{"formula": "Ca2Ir2SO5", "sg": "Cm", "xc": "DFT-PBE", "net magnetic moment μ [μ_B/atom]": 0.18}
{"formula": "Tb3Al", "sg": "No. 221", "xc": "DFT-PBE", "net magnetic moment μ [μ_B/atom]": 4.46}